Fe2Yb(10-10) (#194), 4.3 Å film by optPBE-vdW (remark: 4f moments left out) => density of states within about 0.2 eV of the Fermi level 0.962 states/eV per atom, spin polarisation near the Fermi level -31.73 %, largest spin moment on one atom 2.591 μB
Pd4ScSn2Y (#166), Al dopant on a Sn site, 1 in 8 by r2SCAN => density of states within about 0.4 eV of the Fermi level 0.464 states/eV per atom
Ba3F3N(010) (#11), 10.0 Å film by HISS => ionization potential 2.69 eV
KReO4 (I41/a) by HSE06 => calculated widest gap near the Fermi level 5.673 eV, calculated gap between filled and empty levels 5.673 eV
MgSb2Sr2(010) (#36), 8.8 Å film by r2SCAN+rVV10 => electron affinity 2.14 eV
MnNi3 (I4/mmm), (100) surface, 5.3 Å film by r2SCAN => calculated band gap 0.00 eV [experiment: bulk MnNi3 (ordered fcc, Pm-3m): band gap 0 eV (metallic, no gap)]
Cd3Mg2S4Se(100) (#44), 8.2 Å film by HSE06 => ionization potential 6.74 eV
Pd5Se2(001) (#15), 13.6 Å film by mBEEF => density of states within about 0.2 eV of the Fermi level 0.523 states/eV per atom